Simulation summary

When Rb5Zr4F21 in P21 is calculated with DFT-r2SCAN, the average atomic basin volume of rubidium from Bader analysis is 25.7 Å³, the average atomic basin volume of zirconium from Bader analysis is 9.7 Å³ and the average atomic basin volume of fluorine from Bader analysis is 15.6 Å³.
We ran DFT-r2SCAN on AgNa<sub>4</sub>Cl<sub>5</sub> in Immm and found that its average atomic basin volume of sodium from Bader analysis is 9.1 Å³, its average atomic basin volume of silver from Bader analysis is 19.9 Å³ and its average atomic basin volume of chlorine from Bader analysis is 32.5 Å³.